First-principles data

Task: estimate the SevenNet-0 (machine-learned potential) result for a neutral vacancy on the N sublattice (V(N)) (site 1 of 4) in Zr8CN7 [P4/mmm] (32-atom cell, chemical potentials of the pure elements).
Answer: formation enthalpy 3.22 eV

Q: What does OFR2 give for a neutral vacancy on the Hf sublattice (V(Hf)) in Hf6C [P-31m] (28-atom supercell, C-rich conditions) (remark: doubtful: it includes the strain energy of another functional's geometry)?
A: The formation enthalpy is 3.41 eV.

Q: What does r2SCAN+SOC give for a neutral Cd-on-Hg antisite in Mg3Cd2HgTe6 [P3m1] (48-atom cell, from the pure elements) (remark: doubtful: it includes the strain energy of another functional's geometry)?
A: The formation enthalpy is -0.68 eV.

Q: What does vdW-DF3-opt2 give for a neutral vacancy on the Sc sublattice (V(Sc)) (13-fold site) in AgRh2Sc3 [P4/mmm] (24-atom cell, chemical potentials of the pure elements) (remark: doubtful: it includes the strain energy of another functional's geometry)?
A: The formation enthalpy is 2.59 eV.

Task: estimate the HSE06 hybrid DFT result for a neutral Au-on-Pd antisite defect (Au(Pd)) in Au5Pd2Mg [Pbam] (32-atom cell, chemical potentials of the pure elements) (remark: doubtful: it includes the strain energy of another functional's geometry).
Answer: formation enthalpy 0.56 eV

Task: estimate the DFT (PBEsol) result for a neutral Sr interstitial in Cs2Sr2AsSb [P4mm] (24-atom cell, from the pure elements).
Answer: formation enthalpy 1.41 eV

Task: estimate the SevenNet-l3i5+D3(BJ) (machine-learned potential) result for a neutral Cd-on-Zn antisite defect (Cd(Zn)) (site 3 of 5) in Zn5Cd3S5Se3 [Cm] (32-atom cell, chemical potentials of the pure elements).
Answer: formation enthalpy 0.35 eV

Q: What does r2SCAN+D4 give for a neutral vacancy on the Si sublattice (V(Si)) (site 2 of 2) in SiO2 [Pmma] (36-atom supercell, Si-rich conditions) (remark: doubtful: it includes the strain energy of another functional's geometry)?
A: The formation enthalpy is 16.79 eV.

Q: What does PET-OMAD-S (machine-learned potential) give for a neutral Hf vacancy in HfZrTiTe6 [P3m1] (36-atom cell, from the pure elements) (remark: doubtful: it includes the strain energy of another functional's geometry)?
A: The formation enthalpy is 4.56 eV.

Q: What does r2SCAN meta-GGA give for a neutral vacancy on the As sublattice (V(As)) (site 2 of 4) in GaIn4As4Sb [Cm] (30-atom cell, chemical potentials of the pure elements) (remark: doubtful)?
A: The formation enthalpy is 2.71 eV.

Task: estimate the r2SCAN meta-GGA result for a neutral vacancy on the As sublattice (V(As)) (site 1 of 3) in La4As3Se [P2/c] (32-atom cell, chemical potentials of the pure elements).
Answer: formation enthalpy 4.38 eV

Q: What does SOGGA give for a neutral vacancy on the Cu sublattice (V(Cu)) in TiCuGe [P63mc] (36-atom cell, chemical potentials of the pure elements) (remark: doubtful: it includes the strain energy of another functional's geometry)?
A: The formation enthalpy is 0.65 eV.